HSE06 gives Co1 Fe1 Pt1 (I4mm) a magnetic moment per atom of 1.9 μB/atom. r2SCAN+rVV10 predicts that Cr1 Ru3 (P6₃/mmc) has a DOS within ~0.4 eV of E_F of 0.989 states/eV per atom. PBEsol gives a Mg substitutional on Al (Mg_{Al}) (site 1 of 2) in Al2 Ga3 N4 P1 (Cm) (1 in 6) (remark: doubtful) a net magnetic moment of the simulation cell (spin only) of 0.110 μ_B and a maximum spin magnetic moment on a single atom of 0.021 μ_B. vdW-DF3-opt2 gives As1 Mg8 N2 Sb3 (Amm2) a calculated band gap E_g of 0.0 eV. HSE06 gives the Al1 Ba1 Ga1 Te4(100) surface (P4/nbm) (8.4 Å film) a calculated direct band gap of 2.538 eV. HSE06 gives the Ac1 C1 F1 N2(010) surface (P2₁/m) (6.2 Å film) a calculated direct band gap of 4.593 eV. BEEF-vdW predicts that Ta5Mo3 (C2/m) has a DOS within ~0.4 eV of E_F of 0.815 states/eV per atom. SG4 gives the Br6 Fr2 K1 Y1(110) surface (Fm3̄m) (12.4 Å film) an electron affinity of 2.2 eV. rev-vdW-DF2 gives a neutral La vacancy in La2Ni3IrSn4 (P-4m2) (30-atom cell, from the pure elements) (remark: doubtful: it includes the strain energy of another functional's geometry) an E_f of 3.9 eV. HSE06 predicts that the Ca1 Pb1(110) surface (P4/mmm) (10.1 Å film) (remark: doubtful: it includes the strain energy of another functional's geometry) has a surface energy per unit area of 0.5 J/m^2. HSE06 predicts that the Hg3 S1 Te2(010) surface (Cmc2₁) (7.7 Å film) has an ionization potential (IP) of 5.6 eV. PBEsol gives Fe substituting for Sc in CrB-type ScSi (Cmcm) (1 in 14) a DOS within ~0.4 eV of E_F of 0.550 states/eV per atom, a spin polarization near the Fermi level of -4.90 %, a net magnetic moment of the simulation cell (spin only) of 2.322 μ_B and a maximum spin magnetic moment on a single atom of 2.290 μ_B. PBEsol predicts that Ag1 Al4 Cu1 Ni1 Pt1 (Pmm2) has a volume of 14 Å^3/atom. r²SCAN predicts that a neutral missing O atom (v_{O}) in Ba2 O6 Ru1 Ti1 (I4/mmm) (30-atom cell) has an average outward displacement of the defect's nearest neighbors of 0.130 angstrom and a maximum displacement of a host atom from its unrelaxed position of 0.222 angstrom. r²SCAN predicts that Pb substituting for Si in YRuPdSi2 (I-4m2) (1 in 10) has an energy of substitution of 2.5 eV. SevenNet-0 (machine-learned potential) predicts that neutral interstitial O (Oᵢ) in Ag1 F6 Ti1 (P1̄) (32-atom cell, from the pure elements) has an E_f of 1.8 eV. WC predicts that Bi substituting for Ta in Ta2Co (I4/mcm) (1 in 16) has a DOS within ~0.4 eV of E_F of 0.957 states/eV per atom. SCAN gives Nb3Ir (Pm-3n) a DOS within ~0.4 eV of E_F of 0.676 states/eV per atom. r²SCAN gives a Hg substitutional on Ga (Hg_{Ga}) in C2 Ga1 Si1 Ti4 (P6̄m2) (1 in 4) a DOS within ~0.4 eV of E_F of 0.367 states/eV per atom. AK13 gives a neutral missing Sc atom (v_{Sc}) (site 1 of 3) in N7 Sc6 Y1 (Immm) (28-atom cell) a calculated maximum gap around the Fermi energy of 1.312 eV and a calculated highest occupied to lowest unoccupied eigenvalue gap of 0.000 eV. r²SCAN predicts that the Cr1 K1 O6 Os1(112̄0) surface (P312) (10.2 Å film) (remark: not the ground state) has an electron affinity of 5.7 eV. r2SCAN+SOC gives a neutral missing Ga atom (v_{Ga}) (8-fold site) in Ga5 Mg2 (I4/mmm) (28-atom cell, Mg-rich) (remark: doubtful: it includes the strain energy of another functional's geometry) an E_f of 1.1 eV. CHGNet 0.3.0 (machine-learned potential) gives the Cl1 Fe1 O2 Sr1(010) surface (C2/m) (7.8 Å film) (remark: not the ground state) a surface energy per unit area of 0.4 J/m^2. LDA predicts that a (101) thin film of Cu1 Ga2 Te4 (about 10 Å thick (on the ordered crystal's own axes), with Se for the outermost Te) has a work function Φ of 5.5 eV. TM gives a 2D sheet of Ni5 Se2 Sn1 (I4/mmm) (2 layers) a DOS within ~0.2 eV of E_F of 0.606 states/eV per atom. HSE06 predicts that As substituting for Al (12-fold site) in Fe5Al8 (I-43m) (1 in 16) (remark: doubtful) has an energy of substitution of 0.5 eV. LDA predicts that a sheet of AuAlClBr3 (remark: doubtful) has an electron affinity of 3.9 eV. HSE06 gives the Al2 S1 Si1(110) surface (I4̄2d) (15.7 Å film) a surface energy per unit area of 0.8 J/m^2. TASK gives ZrNb3N4 (P-6m2) a DOS within ~0.4 eV of E_F of 0.239 states/eV per atom. r2SCAN+SOC gives the (11-20) surface of BaIr (P63/mmc) (5.3 Å film) (remark: doubtful) a work function Φ of 1.7 eV. r²SCAN gives a N substitutional on C (N_{C}) (site 2 of 2) in C3 Sb1 Ti4 (P6₃/mmc) (5.56% N) a DOS within ~0.4 eV of E_F of 0.423 states/eV per atom. HSE06 predicts that the arsenopyrite-type rhodium diphosphide(100) surface (P2₁/c) (10.6 Å film) has a calculated direct band gap of 0.383 eV.